First-principles data

r2SCAN+U+rVV10 predicts that orthorhombic MoOF₂ [#63] has a shear modulus G of 45 GPa and an E of 112 GPa.
r2SCAN's bands fitted to HSE06's (with spin-orbit coupling) gives orthorhombic CoSbS [#61] (temperature: 900, bands: hse06, carriers: electrons, doping: 19) a HSE06 band gap of the underlying bands, including spin–orbit coupling of 1.32 eV.
r2SCAN+rVV10 predicts that triclinic ordered Sn₀.₈Si₀.₂Te [#1] has a density ρ of 6.13 g/cm³, an energy above the convex hull of competing phases of 86 meV atom⁻¹ and a cohesion energy of 3.28 eV atom⁻¹.
r2SCAN+rVV10 gives Na2TiTeSe2 [C2/m] a magnetization M of 0.0 μ_B/atom.
r2SCAN+rVV10 predicts that orthorhombic LaAcO₂Te [#63] has a volume per atom of 23 Å^3/atom.
r2SCAN+rVV10 gives cubic MgSn₃Sb₃Te [#221] a shear modulus G of 24 GPa and an E of 63 GPa.
HSE06 predicts that tetragonal CsAg₃Hg₂SnAs₄Se₁₂ [#112] has a calculated direct band gap of 1.81 eV.
Boltzmann equation in r2SCAN+U predicts that trigonal bismuth nickel tantalum oxide Bi₃Ni₂TaO₉ [#158] (temperature: 300) has a mode-averaged phonon linewidth normalized by frequency at 300 K in r2SCAN with a Hubbard U correction of 7.4 % and a fraction of the lattice thermal conductivity from wave-like tunneling at 300 K in r2SCAN with a Hubbard U correction of 49 %.